Simulation summary

r2SCAN+rVV10 on rev-vdW-DF2 geometries predicts that an ordered monolayer of the carboxylic acid C9H18O2 (R-COOH → RCOO* + ½ H2, R = octyl) on Al(111) (clean surface) (areal density 4.84 nm⁻², 1-molecule supercell) (remark: not checked against measurements) has a bare-substrate work function of 4.21 eV.